DFT results

SevenNet-0 (machine-learned potential) predicts that Co2NiAl (space group Fm-3m) has a formation energy of -0.2 eV per atom.
MACE-MPA-0+D3(BJ) (machine-learned potential) gives KHSO3 (space group P-1) a volume of 14 Å³ per atom.
rev-vdW-DF2+SOC gives SmBiO2Br2 (space group P4mm) (1 + 1 superlattice) (remark: doubtful: the average over energy may be far from the value at the Fermi level itself, and can even change the other way) a density of states within about 0.4 eV of the Fermi level of 0.961 states/eV per atom.
r2SCAN gives Mn2FeCo (space group Amm2) (1 + 1 superlattice) a density of states within about 0.4 eV of the Fermi level of 1.253 states/eV per atom.
PET-OMat-S (machine-learned potential) predicts that Ag2CuNi (space group Cmmm) (1 + 1 superlattice) has a formation energy of 0.1 eV per atom.
PBEsol predicts that Eu2HFCl2 (space group P-4m2) (1 + 1 superlattice) has a largest spin moment on one atom of 6.656 μB.
LDA predicts that Mg4Ta2Pd3Pt3 (space group P4/mmm) (1 + 1 superlattice) (remark: doubtful: it includes the strain energy of another functional's geometry) has a formation energy of -0.7 eV per atom.
r2SCAN+rVV10 gives HfTaTeSSe2 (space group Pm) (2 + 2 superlattice) a density of 7.805 g/cm³, a mean distance to the nearest neighbour of 2.605 Å, a lattice constant a of 6.287 Å, a lattice constant b of 3.620 Å, a lattice constant c of 25.32 Å and a β of the conventional cell of 90.05 °.
WC predicts that Sc4Au2TlCd (space group P4/mmm) (2 + 2 superlattice) has a density of states within about 0.4 eV of the Fermi level of 0.912 states/eV per atom.
BLYP gives MgIr2CoC (space group P4/mmm) (remark: doubtful) a formation energy of -0.2 eV per atom.
HSE06 predicts that KRbBr2F2 (space group Cmmm) (1 + 1 superlattice) has a volume of 26 Å³ per atom.
PBEsol predicts that Cu3AsSe2S2 (space group P-42m) (2 + 2 superlattice) has a density of states within about 0.4 eV of the Fermi level of 0.430 states/eV per atom.